DFT results

- Sr5Si2As in Fmmm, no. 69: r2SCAN unit-cell parameter a 11.50 Å, b-axis length 11.51 Å, unit cell dimension c 15.31 Å
- NaZrS2 in R-3m, no. 166: r2SCAN unit-cell parameter a 3.677 Å, unit cell dimension c 20.30 Å, density ρ 3.738 g/cc, mean distance to the closest neighbouring atom 2.667 Å, shortest interatomic distance 2.617 Å; vs expt.: a = 3.666 Å